Computed values

With r2SCAN+rVV10, we obtain for RbAuNpS3 (rubidium gold neptunium sulfide) (space group No. 63) a ⟨q_Bader⟩(Rb) of 0.83 e, a ⟨q_Bader⟩(Au) of -0.01 e, a ⟨q_Bader⟩(Np) of 2.00 e and a ⟨q_Bader⟩(S) of -0.94 e. With r2SCAN+rVV10, we obtain for Tl5AcSe4 (thallium actinium selenide) (space group No. 12) a ⟨q_Bader⟩(Tl) of 0.47 e, a ⟨q_Bader⟩(Ac) of 1.98 e and a ⟨q_Bader⟩(Se) of -1.08 e. With r2SCAN+rVV10, we obtain for Cs3ScSb2Te6 (space group C2/m) a ⟨q_Bader⟩(Cs) of 0.74 e, a ⟨q_Bader⟩(Sc) of 1.71 e, a ⟨q_Bader⟩(Sb) of 0.74 e and a ⟨q_Bader⟩(Te) of -0.90 e. With r²SCAN, we obtain for K2EuIO6 (space group No. 225) a ⟨q_Bader⟩(K) of 0.85 e, a ⟨q_Bader⟩(Eu) of 2.15 e, a ⟨q_Bader⟩(I) of 3.70 e and a ⟨q_Bader⟩(O) of -1.26 e. Calculations on Sr3YMg4 (space group P4/mmm) with r²SCAN yield a ⟨q_Bader⟩(Sr) of 1.13 e, a ⟨q_Bader⟩(Y) of 0.90 e and a ⟨q_Bader⟩(Mg) of -1.07 e. Calculations on LaAu2Sb (lanthanum gold antimonide) (space group No. 59) with r²SCAN yield a ⟨q_Bader⟩(La) of 1.65 e, a ⟨q_Bader⟩(Au) of -0.80 e and a ⟨q_Bader⟩(Sb) of -0.04 e. With r2SCAN+U, we obtain for LuCrO2 (space group P2/c) a ⟨q_Bader⟩(Lu) of 2.18 e, a ⟨q_Bader⟩(Cr) of 0.71 e and a ⟨q_Bader⟩(O) of -1.45 e. With r²SCAN, we obtain for MnRuP (manganese ruthenium phosphide) (space group No. 62) a ⟨q_Bader⟩(Mn) of 0.91 e, a ⟨q_Bader⟩(Ru) of -0.31 e and a ⟨q_Bader⟩(P) of -0.61 e. With r²SCAN, we obtain for VNi4Cu3 (space group I4/mmm) a ⟨q_Bader⟩(V) of 1.15 e, a ⟨q_Bader⟩(Ni) of -0.24 e and a ⟨q_Bader⟩(Cu) of -0.07 e. With r²SCAN, we obtain for EuMnRhGe2 (europium manganese rhodium germanide) (space group No. 119) a ⟨q_Bader⟩(Eu) of 1.37 e, a ⟨q_Bader⟩(Mn) of 0.60 e, a ⟨q_Bader⟩(Rh) of -0.78 e and a ⟨q_Bader⟩(Ge) of -0.59 e. Calculations on RbKCoO3 (rubidium potassium cobalt oxide) (space group No. 11) with r2SCAN+U yield a ⟨q_Bader⟩(Rb) of 0.84 e, a ⟨q_Bader⟩(K) of 0.84 e, a ⟨q_Bader⟩(Co) of 1.63 e and a ⟨q_Bader⟩(O) of -1.10 e. With r²SCAN, we obtain for ordered Ba0.5Sr0.5Ge2 (space group No. 71) a ⟨q_Bader⟩(Ba) of 1.23 e, a ⟨q_Bader⟩(Sr) of 1.39 e and a ⟨q_Bader⟩(Ge) of -0.65 e. With r²SCAN, we obtain for Ra2NiCoS4 (radium nickel cobalt sulfide) (space group No. 99) a ⟨q_Bader⟩(Ra) of 1.52 e, a ⟨q_Bader⟩(Ni) of 0.74 e, a ⟨q_Bader⟩(Co) of 0.88 e and a ⟨q_Bader⟩(S) of -1.17 e. With r²SCAN, we obtain for Sc4RhAg2In (space group R-3m) a ⟨q_Bader⟩(Sc) of 1.51 e, a ⟨q_Bader⟩(Rh) of -2.23 e, a ⟨q_Bader⟩(Ag) of -1.32 e and a ⟨q_Bader⟩(In) of -1.17 e. Calculations on intermetallic YPdPt2Ga2 (space group No. 164) with r²SCAN yield a ⟨q_Bader⟩(Y) of 1.87 e, a ⟨q_Bader⟩(Pd) of -0.29 e, a ⟨q_Bader⟩(Pt) of -1.35 e and a ⟨q_Bader⟩(Ga) of 0.56 e. Calculations on Ba2Pt4CuGe3 (barium platinum copper germanide) (space group No. 115) with r²SCAN yield a ⟨q_Bader⟩(Ba) of 1.31 e, a ⟨q_Bader⟩(Pt) of -0.92 e, a ⟨q_Bader⟩(Cu) of 0.17 e and a ⟨q_Bader⟩(Ge) of 0.31 e. Calculations on silver vanadium phosphorus oxide (space group No. 12) with r²SCAN yield a ⟨q_Bader⟩(Ag) of 0.75 e, a ⟨q_Bader⟩(V) of 2.30 e, a ⟨q_Bader⟩(P) of 3.88 e and a ⟨q_Bader⟩(O) of -1.28 e. With r²SCAN, we obtain for Sr3Ga10TiO20 (space group C2/m) a ⟨q_Bader⟩(Sr) of 1.68 e, a ⟨q_Bader⟩(Ga) of 1.95 e, a ⟨q_Bader⟩(Ti) of 2.37 e and a ⟨q_Bader⟩(O) of -1.35 e. Calculations on Cu2GeSe4 (space group No. 121) with r²SCAN yield a ⟨q_Bader⟩(Cu) of 0.48 e, a ⟨q_Bader⟩(Ge) of 0.96 e and a ⟨q_Bader⟩(Se) of -0.48 e. With r²SCAN, we obtain for LaMg2Ge (space group P4/mmm) a ⟨q_Bader⟩(La) of 1.04 e, a ⟨q_Bader⟩(Mg) of 0.51 e and a ⟨q_Bader⟩(Ge) of -2.07 e. With r²SCAN, we obtain for RbCoScS3 (rubidium cobalt scandium sulfide) (space group No. 11) a ⟨q_Bader⟩(Rb) of 0.83 e, a ⟨q_Bader⟩(Co) of 0.82 e, a ⟨q_Bader⟩(Sc) of 1.87 e and a ⟨q_Bader⟩(S) of -1.18 e. With r2SCAN+rVV10, we obtain for CsGdZnTe3 (cesium gadolinium zinc telluride) (space group No. 63) a ⟨q_Bader⟩(Cs) of 0.79 e, a ⟨q_Bader⟩(Gd) of 1.76 e, a ⟨q_Bader⟩(Zn) of 0.53 e and a ⟨q_Bader⟩(Te) of -1.02 e. With r²SCAN, we obtain for Ce2O2S (space group No. 164) a ⟨q_Bader⟩(Ce) of 2.03 e, a ⟨q_Bader⟩(O) of -1.36 e and a ⟨q_Bader⟩(S) of -1.35 e. With r2SCAN+rVV10, we obtain for AgC5O3NH4S (space group No. 5) a ⟨q_Bader⟩(Ag) of 0.72 e, a ⟨q_Bader⟩(C) of 0.17 e, a ⟨q_Bader⟩(O) of -1.39 e, a ⟨q_Bader⟩(N) of -1.30 e, a ⟨q_Bader⟩(H) of 0.12 e and a ⟨q_Bader⟩(S) of 3.43 e. Calculations on Mg3Zr2In3 (space group Pmmm) with r²SCAN yield a ⟨q_Bader⟩(Mg) of 1.35 e, a ⟨q_Bader⟩(Zr) of 0.23 e and a ⟨q_Bader⟩(In) of -1.50 e. Calculations on C6H2K2N2O4 (space group No. 62) with r2SCAN+rVV10 yield a ⟨q_Bader⟩(K) of 0.88 e, a ⟨q_Bader⟩(C) of 0.97 e, a ⟨q_Bader⟩(O) of -1.29 e, a ⟨q_Bader⟩(N) of -1.30 e and a ⟨q_Bader⟩(H) of 0.10 e. With r²SCAN, we obtain for TiNb2C2 (space group C2/c) a ⟨q_Bader⟩(Ti) of 1.51 e, a ⟨q_Bader⟩(Nb) of 1.23 e and a ⟨q_Bader⟩(C) of -1.98 e. Calculations on Zr2MnIr (space group P4/mmm) with r²SCAN yield a ⟨q_Bader⟩(Zr) of 1.38 e, a ⟨q_Bader⟩(Mn) of -0.65 e and a ⟨q_Bader⟩(Ir) of -2.11 e. With r²SCAN, we obtain for NbNi8 (space group I4/mmm) a ⟨q_Bader⟩(Nb) of 1.30 e and a ⟨q_Bader⟩(Ni) of -0.16 e. Calculations on intermetallic MnFe (space group No. 51) with r²SCAN yield a ⟨q_Bader⟩(Mn) of 0.22 e and a ⟨q_Bader⟩(Fe) of -0.22 e. With r2SCAN+rVV10, we obtain for PbSn2Cl6 (lead tin chloride) (space group No. 14) a ⟨q_Bader⟩(Pb) of 1.35 e, a ⟨q_Bader⟩(Sn) of 1.35 e and a ⟨q_Bader⟩(Cl) of -0.67 e. Calculations on AgMn(SeO4)2 (space group No. 2) with r²SCAN yield a ⟨q_Bader⟩(Ag) of 0.78 e, a ⟨q_Bader⟩(Mn) of 1.92 e, a ⟨q_Bader⟩(Se) of 2.96 e and a ⟨q_Bader⟩(O) of -1.08 e.